DFT results

DFT (PBE) predicts that tetragonal LaZnPO in P4/nmm, #129 has a calculated direct gap E_g,dir of 0.639 eV. As measured, it has a band gap of 1.5 eV (approximate).
PET-OMat-S (machine-learned potential) gives 21R-SiC in R3m (+0.8% biaxial strain in the (10-10) plane) an energy difference ΔE with respect to the unstrained lattice of 2.156 meV/atom and a mean in-plane stress σ_∥ (positive = tensile) of 4.080 GPa.
DFT (PBEsol) gives tetragonal ordered Ga0.5Al0.5N in P-4m2, #115 a unit-cell parameter a of 3.141 Å, a cell parameter along the c axis of 8.851 Å, a density of 4.743 g cm⁻³ and a mean NN distance of 1.914 Å.
DFT-LDA predicts that W2S3Te in P-6m2 (P3m1 order with 15% unlike pairs) has a volume per atom of 18.8 Å3/atom.
DFT (PBE) gives NaLaTi2O6 in Amm2 (remark: doubtful: it includes the strain energy of another functional's geometry) a formation energy per atom of -3.02 eV per atom.
DFT (PBE) predicts that monoclinic Sc5AlN6 in C2/m, #12 (-0.5% uniaxial strain along [100]) has a longest Sc bond length in the first coordination shell of 2.312 Å and a mean transverse strain ε_trans of 0.108 %.
DFT-LDA gives villiaumite (sodium fluoride) (+1.5% biaxial strain in the (111) plane, other dimensions held) an energy difference ΔE with respect to the unstrained lattice of 1.987 meV/atom and a mean in-plane stress σ_∥ (positive = tensile) of 1.817 GPa.
EAM (force field) predicts that tetragonal CoFe3 in P4/mmm, #123 (+0.75% biaxial strain in the (001) plane) has a volume per atom of 11.6 Å3/atom.
DFT (PBE) gives TaN in P63/mmc (remark: doubtful) an avg. Fermi velocity v_F of 4.292 10⁵ m/s.
DFT (PBE) predicts that orthorhombic TaNbO5 in Immm, #71 (at 4.5 GPa) has a calculated E_gap of 1.91 eV.
DFT (PBEsol) predicts that hexagonal ordered Ni2Si0.5Ge0.5 in P-6m2, #187 has a volume per atom of 11.0 Å3/atom.
HSE06 hybrid DFT predicts that GaAl4P5 in I-4m2 (+0.5% biaxial strain in the (001) plane) has a calculated E_gap of 2.27 eV.